Computed values

According to transition-state theory on rev-vdW-DF2//r²SCAN+rVV10, the reaction Ru(tmm)(CO)3 → Ru(tmm)(CO)2* + CO (Ru(tmm)(CO)3 = tricarbonyl(trimethylenemethane)ruthenium) at a full inhibitor layer of butylphosphonic acid (bound by BuPO3H2 → PC4H10O3* + H*; 2.8 per nm²), less one molecule per cell, on model of the native oxide film on cobalt, wurtzite CoO(0001) with bridging OH at a surface density of 5.7 nm⁻² (at a gas pressure of 10 Pa, in a 1.40 nm² simulation cell) (remark: not checked against measurements; a product has no bond to the surface, and might desorb; an unconfirmed saddle; the separated products may be too high; this method nearly closes the oxide's gap; with estimated vibrations) has a log10(net TOF / s⁻¹) at 150 °C, without competing reactions of -14.3, a log10(net TOF / s⁻¹) at 250 °C, without competing reactions of -11.7 and a log10(net TOF / s⁻¹) at 350 °C, without competing reactions of -9.8. At the transition-state theory on r²SCAN+rVV10 level, the reaction MoO2Cl2 → MoO2Cl* + Cl* at a full inhibitor layer of bis(dimethylamino)dimethylsilane (bound by SiMe2(NMe2)2 → SiC4H12N* + C2H6N*; 1.3 per nm²), less one molecule per cell, on clean (001) surface of C54-TiSi2 (at a gas pressure of 10 Pa, in a 1.57 nm² simulation cell) (remark: not checked against measurements; an upper limit; other bonds change too; the slab has a lower form; with estimated vibrations) shows a log10(net TOF / s⁻¹) at 250 °C, without competing reactions of 4.2, a log10(net TOF / s⁻¹) at 400 °C, without competing reactions of 4.2 and a log10(net TOF / s⁻¹) at 550 °C, without competing reactions of 4.1. According to transition-state theory on optB88-vdW//r²SCAN+rVV10, the reaction [C4H9S]* + Mo(MeCp)(CO)2(NO) → MeCp* + [C4H9S]Mo(CO)2(NO) (Mo(MeCp)(CO)2(NO) = dicarbonyl(methylcyclopentadienyl)(nitrosyl)molybdenum) at a full inhibitor layer of butanethiol (bound by BuSH → C4H9S* + ½ H2; 6.1 per nm²), less one molecule per cell, on bare W(110) (1.48 nm² cell, gas at 10 Pa) (remark: not checked against measurements; from a constrained structure, not a true saddle; the final products' energy is unknown; the reference layer relaxed to a lower form; with estimated vibrations) has a log10(net TOF / s⁻¹) at 150 °C, without competing reactions of -35.5, a log10(net TOF / s⁻¹) at 250 °C, without competing reactions of -29.7 and a log10(net TOF / s⁻¹) at 350 °C, without competing reactions of -25.7. At the transition-state theory on rev-vdW-DF2//r²SCAN+rVV10 level, the reaction [C6H6N]* + ZrCl4 → Cl* + [C6H6N]ZrCl3 at a full inhibitor layer of aniline (bound by aniline + OH* → C6H6N* + H2O; 4.2 per nm²), less one molecule per cell, on a-HfO2 with an OH site density of 6.7 sites/nm² (at a gas pressure of 10 Pa, in a 1.19 nm² simulation cell) (remark: not checked against measurements; from a constrained structure, not a true saddle; in the adsorbed product the ligand only bridges to the surface; one patch of a glass that a learned potential made; the constraint may raise the top; the products lie above the transition state; with estimated vibrations) shows a log10(net TOF / s⁻¹) at 150 °C, without competing reactions of -1.3, a log10(net TOF / s⁻¹) at 250 °C, without competing reactions of -0.1 and a log10(net TOF / s⁻¹) at 350 °C, without competing reactions of -0.3. At the transition-state theory on optB88-vdW//r²SCAN+rVV10 level, the reaction MoOCl4 → MoOCl3* + Cl* (opening one of the surface's Si-O bonds) on Cl-terminated α-cristobalite SiO2(101) (4.9 Cl/nm²) (at a gas pressure of 10 Pa, in a 1.63 nm² simulation cell) (remark: r2SCAN+rVV10 missed its lab check on sticking probabilities; a lower path may exist; the product can fall back, so it assumes a further step that takes 1 s; with estimated vibrations) shows a log10(net TOF / s⁻¹) at 150 °C, without competing reactions of -36.0, a log10(net TOF / s⁻¹) at 250 °C, without competing reactions of -29.4, a log10(net TOF / s⁻¹) at 350 °C, without competing reactions of -25.6 and a log10(net TOF / s⁻¹) at 450 °C, without competing reactions of -23.8. According to transition-state theory on rev-vdW-DF2//r²SCAN+rVV10, the reaction Ru(cymene)(chd) → Ru(cymene)* + chd (Ru(cymene)(chd) = (1,3-cyclohexadiene)(p-cymene)ruthenium) on a-Ta2O5 with an OH site density of 4.7 sites/nm² (at a gas pressure of 10 Pa, in a 1.27 nm² simulation cell) (remark: this method missed its lab check on sticking probabilities; a lower path may exist; one patch of a glass that a learned potential made; the slab has a lower form; with estimated vibrations) has a log10(net TOF / s⁻¹) at 150 °C, without competing reactions of -21.7, a log10(net TOF / s⁻¹) at 250 °C, without competing reactions of -17.6, a log10(net TOF / s⁻¹) at 350 °C, without competing reactions of -14.8 and a log10(net TOF / s⁻¹) at 450 °C, without competing reactions of -12.8. At the transition-state theory on optB88-vdW//r²SCAN+rVV10 level, the reaction [C4H11O3Si]* + Mo(CO)6 → [C4H11O3Si]Mo(CO)5* + CO at a full inhibitor layer of butyltrihydroxysilane (bound by Si(nBu)(OH)3 → SiC4H11O3* + ½ H2; 5.6 per nm²) on clean (100)-oriented TiN surface (at a gas pressure of 10 Pa, in a 1.78 nm² simulation cell) (remark: not checked against measurements; from a constrained structure, not a true saddle; the final products' energy is unknown; with estimated vibrations) shows a log10(net TOF / s⁻¹) at 150 °C, without competing reactions of -76.3, a log10(net TOF / s⁻¹) at 250 °C, without competing reactions of -62.1 and a log10(net TOF / s⁻¹) at 350 °C, without competing reactions of -52.4. According to transition-state theory on rev-vdW-DF2//r²SCAN+rVV10, the reaction O-H* + HfCl4 → O-HfCl3* + HCl on La2O3(0001) (hexagonal, hydroxylated, 10.0 OH/nm²) (at a gas pressure of 10 Pa, in a 1.20 nm² simulation cell) (remark: this method missed its lab check on sticking probabilities; a higher saddle may lie on the way; includes a rearrangement of the surface; other bonds change too; the saddle may be that of another motion; the slab has a lower form; the surface has many forms, and lower ones may exist) has a log10(net TOF / s⁻¹) at 150 °C, without competing reactions of -1.2, a log10(net TOF / s⁻¹) at 250 °C, without competing reactions of 1.9 and a log10(net TOF / s⁻¹) at 350 °C, without competing reactions of 3.8.